First-principles data

Interstitial H in Sr2ZnP2 (Cmc21) was studied in DFT-HSE06, where its (+1/-1) CTL above the VBM equals 0.83 eV and its (+1/-1) CTL below the CBM equals 0.71 eV.
Within DFT-HSE06, S incorporated on the P sublattice in zinc blende AlP (F-43m) (remark: further charges may be stable) is found to have a (+1/0) CTL above the VBM of 2.24 eV and a (+1/0) CTL below the CBM of 0.05 eV.
The vacancy-C pair (V(N)–C(N)) in zinc blende BN was studied in DFT-r2SCAN (remark: C_N–v_N can rearrange into a lower defect), where its (+2/+1) CTL above the VBM equals 0.52 eV, its (+1/0) CTL above the VBM equals 0.87 eV, its (0/-1) CTL above the VBM equals 4.62 eV and its (-1/-2) CTL above the VBM equals 4.75 eV.
Within DFT-HSE06, As on Se's site in Cu2MoSe4 (P-42m) is found to have a (0/-1) CTL above the VBM of 0.85 eV and a (0/-1) CTL below the CBM of 0.50 eV.
A P interstitial in Ca3InP3 (Pnma) was studied in r2SCAN with HSE06 band edges (remark: further charges may be stable), where its (+3/+2) CTL above the VBM equals 0.24 eV, its (+3/+2) CTL below the CBM equals 1.43 eV, its (+2/+1) CTL above the VBM equals 0.26 eV, its (+2/+1) CTL below the CBM equals 1.42 eV, its (+1/0) CTL above the VBM equals 0.64 eV and its (+1/0) CTL below the CBM equals 1.03 eV.
The W-Ga pair (W(Hf)–Ga(Hf)) in ordered Hf0.5Zr0.5O2 (Pc) (an ordered alloy) was studied in PBE0 (remark: a level of Ga_Hf–W_Hf may be missing), where its (+2/+1) CTL above the VBM equals 0.94 eV, its (+1/0) CTL above the VBM equals 3.71 eV, its (0/-1) CTL above the VBM equals 4.19 eV and its (-1/-2) CTL above the VBM equals 5.18 eV.
S on the Ge site in olivine-type Mg2GeS4 was studied in r2SCAN with HSE06 band edges, where its (+2/0) CTL above the VBM equals 1.37 eV, its (+2/0) CTL below the CBM equals 2.12 eV, its (0/-1) CTL above the VBM equals 2.29 eV, its (0/-1) CTL below the CBM equals 1.21 eV, its (-1/-2) CTL above the VBM equals 2.56 eV and its (-1/-2) CTL below the CBM equals 0.93 eV.
A N interstitial in BeCN2 (I-4m2) was studied in r2SCAN with HSE06 band edges, where its (+1/0) CTL above the VBM equals 1.07 eV, its (+1/0) CTL below the CBM equals 3.93 eV, its (0/-1) CTL above the VBM equals 1.87 eV, its (0/-1) CTL below the CBM equals 3.13 eV, its (-2/-3) CTL above the VBM equals 4.36 eV and its (-2/-3) CTL below the CBM equals 0.65 eV.
The O-Al pair (O(C)–Al(C)) in C (Fd-3m) was studied in DFT-HSE06, where its (+1/0) CTL above the VBM equals 1.02 eV, its (+1/0) CTL below the CBM equals 4.28 eV, its (0/-1) CTL above the VBM equals 2.97 eV, its (0/-1) CTL below the CBM equals 2.33 eV, its (-1/-2) CTL above the VBM equals 4.65 eV and its (-1/-2) CTL below the CBM equals 0.66 eV.
Within DFT-HSE06, F on O's site in CrO3 (Ama2) (site 4b at 0.25 0.28 0.13) is found to have a (+1/0) CTL above the VBM of 1.36 eV and a (+1/0) CTL below the CBM of 2.06 eV.
Mg vacancy in Mg2HgCdSe4 (I-42m) was studied in r2SCAN+rVV10 with HSE06 band edges (remark: further charges may be stable), where its (+2/0) CTL above the VBM equals 0.53 eV, its (+2/0) CTL below the CBM equals 1.45 eV, its (-1/-2) CTL above the VBM equals 1.15 eV and its (-1/-2) CTL below the CBM equals 0.83 eV.
Interstitial H in BaGe4O9 (P321) was studied in DFT-HSE06 (remark: The perfect crystal gains by a distortion that a defect or a carrier set off in another calculation, so it is probably unstable at 0 K, and these numbers are for the undistorted form), where its (+1/-1) CTL above the VBM equals 4.30 eV and its (+1/-1) CTL below the CBM equals 0.96 eV.
The Cu vacancy in ordered CuAlSe1.5S0.5 (C2) was studied in DFT-HSE06, where its (0/-1) CTL above the VBM equals 0.12 eV and its (0/-1) CTL below the CBM equals 2.34 eV.
Within r2SCAN with HSE06 band edges, Al incorporated on the Sn sublattice in SrSn(PO4)2 (C2/c) (remark: further charges may be stable) is found to have a (0/-1) CTL above the VBM of 1.81 eV and a (0/-1) CTL below the CBM of 4.01 eV.
Y on the Zn site in YZnAsO (P4/nmm) was studied in DFT-HSE06, where its (+1/-1) CTL above the VBM equals 1.23 eV, its (+1/-1) CTL below the CBM equals 0.57 eV, its (-1/-2) CTL above the VBM equals 1.67 eV, its (-1/-2) CTL below the CBM equals 0.12 eV, its (-2/-3) CTL above the VBM equals 1.72 eV and its (-2/-3) CTL below the CBM equals 0.08 eV.
The vacancy-B pair (V(Si)–B(Si)) in 3C-SiC (F-43m) was studied in DFT-HSE06 (remark: B_Si–v_Si can rearrange into a lower defect), where its (-1/-2) CTL above the VBM equals 1.85 eV and its (-1/-2) CTL below the CBM equals 0.38 eV.